With r²SCAN, we obtain for ScRe3Al6B2 [P6/mmm] an energy of formation of -0.19 eV per atom.
Calculations on Sc4NiAu3Pb4 [I-42m] with r²SCAN yield a bulk modulus of 90 GPa.
Calculations on the (100) surface of half-Heusler MgNiSb [F-43m] (no spin) with r²SCAN yield a work function of 4.05 eV.
Calculations on Cl$_2$Se$_3$Zn$_4$ [I-4m2] with r2SCAN+rVV10 yield a shear modulus of 19 GPa and a Young's modulus of 49 GPa.
Calculations on YAl3C3 [R3m] with r²SCAN yield an energy of formation of -0.42 eV per atom.
With r²SCAN, we obtain for AsBiO$_3$ [P-1] a density of 6.82 g/cm³, an energy above competing phases of 58 meV/atom and a cohesive energy of 4.02 eV/atom.
Calculations on SbScZnZr$_5$ [C2] with r2SCAN+rVV10 yield an energy above competing phases of 79 meV/atom and a states at Fermi level of 1.01 per eV per atom.
With HSE06, we obtain for Mg7Ni4V3O16 [P2/m] (remark: the magnetic order is undecided) a largest atomic moment of 1.67 μB, a magnetisation of 0.12 T and a lead of parallel spins over the best other order of -69 meV per magnetic atom.